Calculated properties

We ran r²SCAN+rVV10 on monoclinic Sr₂PtP [P2₁/m] and found that its plasma energy is 2.37 eV, its root-mean-square Fermi velocity is 3.26 ×10⁵ m/s, its interconnect figure of merit ρλ is 30.9 ×10⁻¹⁶ Ω m², its lowest free-carrier plasma energy is 1.36 eV, its largest intraband plasma frequency is 3.45 eV and its ρ0λ along the best axis is 16.5 ×10⁻¹⁶ Ω m².